Simulation summary

Task: estimate the r2SCAN result for SnZrSm (space group I4/mmm, no. 139).
Answer: incompressibility 75 GPa